DFT results

* gaseous Si(CF3)2, name: bis(trifluoromethyl)silicon: ωB97M-V//ωB97X-D3(BJ) Si 3p share of the orbital emptied by vertical ionization 45 %, Si 3s share of the orbital emptied by vertical ionization 23 %, F 2p share of the orbital emptied by vertical ionization 15 %, C 2p share of the orbital emptied by vertical ionization 8 %, share of the orbital emptied by vertical ionization that lies outside the free atoms' occupied shells 5 %, root-mean-square radius of the orbital emptied by vertical ionization 1.7 Å
* gaseous SiH2(OH2), name: aquadihydridosilicon: ωB97M-V//ωB97X-D3(BJ) Si 3p share of the orbital emptied by vertical ionization 62 %, Si 3s share of the orbital emptied by vertical ionization 24 %, H 1s share of the orbital emptied by vertical ionization 12 %, root-mean-square radius of the orbital emptied by vertical ionization 1.6 Å
* gaseous Si(NH2)3, name: triamidosilicon: ωB97M-V//ωB97X-D3(BJ) Si 3p share of the orbital emptied by vertical ionization 34 %, N 2p share of the orbital emptied by vertical ionization 33 %, Si 3s share of the orbital emptied by vertical ionization 21 %, share of the orbital emptied by vertical ionization that lies outside the free atoms' occupied shells 6 %, root-mean-square radius of the orbital emptied by vertical ionization 1.8 Å
* gaseous SiCpMe, name: (cyclopentadienyl)(methyl)silicon: ωB97M-V//ωB97X-D3(BJ) Si 3p share of the orbital emptied by vertical ionization 43 %, Si 3s share of the orbital emptied by vertical ionization 32 %, C 2p share of the orbital emptied by vertical ionization 17 %, root-mean-square radius of the orbital emptied by vertical ionization 1.8 Å